First-principles data

[PBEsol] Y5S7 (C2/m), Va_S^× center (site 4 of 4), S-rich limit, 36-atom supercell: formation energy = 4.41 eV
[HSE06] LaCu2InO4 (P-3m1): volume = 16.0 Å³/atom
[PET-OMat-S (machine-learned potential)] Ca2MgAsSb (Cmc21) (remark: without LO-TO splitting): highest zone-center phonon frequency = 269 cm-1
[r2SCAN] LiMgInO3 (Imm2), (010) surface, t_film = 10.7 Å: ionization energy = 5.60 eV
[PET-OMAD-S+D3(BJ) (machine-learned potential)] Al2SnI2Br4 (P1): formation energy = -0.99 eV/atom
[r2SCAN] LiSn2Cl5 (P1) (remark: doubtful): hole mass (harmonic mean over directions) = 1.064 m_e
[GAM] Cr17SiAl9 (I4mm): density of states within about 0.4 eV of the Fermi level = 0.821 states/eV per atom
[PBEsol] BaCe2ZnS5 (I4/mcm), neutral Ba-on-Ce antisite, 36-atom cell, from the pure elements: formation energy = 0.23 eV
[r²SCAN+SOC] Sr2PtZn (P21/m): volume = 28.5 Å³/atom
[HSE06] Cd3Hg3SeTe5 (Cm), S_Te center (site 4 of 5), S doping level: 10%: calculated widest gap near the Fermi level = 0.486 eV, calculated gap between filled and empty levels = 0.486 eV
[LDA] MgAuP (P3m1), Va_P^× center (7-fold site), 24-atom supercell (remark: doubtful): density of states within about 0.4 eV of the Fermi level = 0.203 states/eV per atom
[PET-OMat-S (machine-learned potential)] Fe4Pt5Ni4 (P-1), neutral Fe-on-Pt antisite (next to 4 Fe and 8 Pt), 26-atom cell, from the pure elements: formation energy = 0.13 eV
[SevenNet-0 (machine-learned potential)] Ca4Bi3SbO14 (C2/m): bulk modulus = 111 GPa
[LDA] Au5Cu4Ga2 (C2/m): density of states within about 0.4 eV of the Fermi level = 0.277 states/eV per atom
[HSE06] ScZrTi2P2 (I4mm), As_P center (next to 4 Sc, 4 Ti and 1 Zr), 1-in-10 replacement: substitution energy = 0.44 eV
[PBEsol] Sc2V2GeSi (P4mm), Hf_Sc center (5-fold site), Hf doping level: 25%: lattice constant a = 3.692 Å, lattice constant c = 7.117 Å, mean distance from the doped site to its 5 nearest neighbours = 2.731 Å, change in volume per atom = -1.061 %